α-Al<sub>2</sub>O<sub>3</sub> [R-3c, No. 167], Ta atom occupying an Al lattice site (Ta<sub>Al</sub>), charge -1, spin 3/2, about C3 symmetry, nucleus: O with 3 Al at 1.81 to 1.99 Å and 1 Ta at 2.16 Å, 2.16 Å from the atom with the most spin, mean of 3 alike
functional: DD-PBE0 on HSE06 geometries
isotropic part of the ¹⁷O hyperfine tensor: -1.49 MHz
A<sub>dip</sub>(¹⁷O) (A∥ = A<sub>iso</sub> + 2A_dip): 1.49 MHz
C<sub>Q</sub>(¹⁷O): 2.47 MHz
N↑ − N↓ in the atom's Voronoi cell: 0.091 electrons

hafnon (HfSiO<sub>4</sub>), Ni atom occupying a Hf lattice site (Ni<sub>Hf</sub>), charge -2, spin 1, about C2v symmetry, nucleus: O with 1 Si at 1.61 Å, 1 Hf at 2.06 Å and 1 Ni at 2.13 Å, 2.13 Å from the atom with the most spin, mean of 2 alike
functional: PBEsol on HSE06 geometries
isotropic part of the ¹⁷O hyperfine tensor: -18.3 MHz
A<sub>dip</sub>(¹⁷O) (A∥ = A<sub>iso</sub> + 2A_dip): -6.51 MHz
C<sub>Q</sub>(¹⁷O): -2.65 MHz
N↑ − N↓ in the atom's Voronoi cell: 0.069 electrons

monoclinic ZrO<sub>2</sub> [P2<sub>1</sub>/c, No. 14], pair made of a Ti atom occupying a Zr lattice site and an Y atom occupying a Zr lattice site (Ti<sub>Zr</sub>–Y<sub>Zr</sub>), charge 0, spin 1/2, about C1 symmetry, nucleus: O with 1 Ti at 2.07 Å and 3 Zr at 2.19 to 2.48 Å, 2.66 Å from the atom with the most spin
functional: r2SCAN on HSE06 geometries
remark: a lower, rearranged state exists; in a test radical the isotropic part was over 25% off the all-electron value
isotropic part of the ¹⁷O hyperfine tensor: -5.60 MHz
A<sub>dip</sub>(¹⁷O) (A∥ = A<sub>iso</sub> + 2A_dip): -5.11 MHz

polar orthorhombic HfO<sub>2</sub> [Pca2<sub>1</sub>, No. 29], La atom occupying a Hf lattice site (La<sub>Hf</sub>), charge 0, spin 1/2, about C1 symmetry, nucleus: O with 1 O at 2.08 Å and 4 Hf at 2.19 to 2.32 Å, 2.08 Å from the atom with the most spin
functional: DD-PBE0 on HSE06 geometries
remark: a lower, rearranged state exists; the electron may be partly the host's own
isotropic part of the ¹⁷O hyperfine tensor: -66.7 MHz
A<sub>dip</sub>(¹⁷O) (A∥ = A<sub>iso</sub> + 2A_dip): -64.3 MHz
C<sub>Q</sub>(¹⁷O): -6.24 MHz
N↑ − N↓ in the atom's Voronoi cell: 0.391 electrons

monoclinic Ga<sub>2</sub>O<sub>3</sub>, Ir atom occupying a Ga lattice site (Ir<sub>Ga</sub>), charge +2, spin 1, on the Ga site with 6 O at a mean 2.00 Å, about Cs symmetry, nucleus: O with 2 Ga at 1.90 to 2.03 Å and 1 Ir at 1.94 Å, 1.94 Å from the atom with the most spin, mean of 2 alike
functional: PBEsol on HSE06 geometries
isotropic part of the ¹⁷O hyperfine tensor: -5.89 MHz
A<sub>dip</sub>(¹⁷O) (A∥ = A<sub>iso</sub> + 2A_dip): -13.6 MHz
C<sub>Q</sub>(¹⁷O): -4.39 MHz
N↑ − N↓ in the atom's Voronoi cell: 0.172 electrons

rocksalt MgO, pair made of an Al atom occupying a Mg lattice site and a B atom occupying a Mg lattice site (Al<sub>Mg</sub>–B<sub>Mg</sub>), charge +1, spin 1/2, about Cs symmetry, nucleus: O with 1 B at 1.53 Å and 5 Mg at 2.09 to 2.38 Å, 1.53 Å from the atom with the most spin
functional: r2SCAN on HSE06 geometries
remark: in a test radical the isotropic part was over 25% off the all-electron value
isotropic part of the ¹⁷O hyperfine tensor: -68.8 MHz
A<sub>dip</sub>(¹⁷O) (A∥ = A<sub>iso</sub> + 2A_dip): -5.97 MHz

ordered Hf<sub>0.5</sub>Zr<sub>0.5</sub>O<sub>2</sub> [Pc, No. 7], Ag atom occupying a Hf lattice site (Ag<sub>Hf</sub>), polar orthorhombic phase, Hf and Zr in alternate (001) planes, charge 0, spin 1/2, about C1 symmetry, nucleus: O with 1 Ag at 2.06 Å, 2 Zr at 2.15 to 2.31 Å and 1 Hf at 2.19 Å, 2.64 Å from the atom with the most spin
functional: PBEsol on HSE06 geometries
isotropic part of the ¹⁷O hyperfine tensor: -4.66 MHz
A<sub>dip</sub>(¹⁷O) (A∥ = A<sub>iso</sub> + 2A_dip): -2.98 MHz
C<sub>Q</sub>(¹⁷O): -5.00 MHz
N↑ − N↓ in the atom's Voronoi cell: 0.016 electrons

quartz-type GeO<sub>2</sub>, pair made of a F atom occupying an O lattice site and an O-site vacancy (F<sub>O</sub>–V<sub>O</sub>), charge 0, spin 1/2, about C1 symmetry, nucleus: O with 2 Ge at 1.74 to 1.78 Å, 4.13 Å from the atom with the most spin
functional: HSE
remark: this charge is never the stable one
isotropic part of the ¹⁷O hyperfine tensor: -58.2 MHz
A<sub>dip</sub>(¹⁷O) (A∥ = A<sub>iso</sub> + 2A_dip): -12.0 MHz
C<sub>Q</sub>(¹⁷O): -7.19 MHz
EFG asymmetry parameter η: 0.51
N↑ − N↓ in the atom's Voronoi cell: 0.070 electrons
net s-electron spin within the atom's projector augmented-wave sphere: 0.007 electrons

α-quartz SiO2 [P3221], Ir on Si's site, charge -2, spin 1/2, about C1 symmetry, nucleus: O with 1 Si at 1.58 Å and 1 Ir at 1.99 Å, 1.99 Å from the atom with the most spin
functional: DD-PBE0 on HSE06 geometries
isotropic part of the ¹⁷O hyperfine tensor: 1.13 MHz
A<sub>dip</sub>(¹⁷O) (A∥ = A<sub>iso</sub> + 2A_dip): -12.6 MHz
C<sub>Q</sub>(¹⁷O): 5.07 MHz
N↑ − N↓ in the atom's Voronoi cell: 0.070 electrons

zinc-blende GaP [F-43m], O on P's site next to a vacancy of Ga, charge 0, spin 1, about C3v symmetry, nucleus: O with 3 Ga at 1.99 Å, part of the defect, 4.25 Å from the atom with the most spin
functional: PBEsol on HSE06 geometries
isotropic part of the ¹⁷O hyperfine tensor: 0.56 MHz
A<sub>dip</sub>(¹⁷O) (A∥ = A<sub>iso</sub> + 2A_dip): 0.05 MHz
C<sub>Q</sub>(¹⁷O): 7.06 MHz
N↑ − N↓ in the atom's Voronoi cell: 0.004 electrons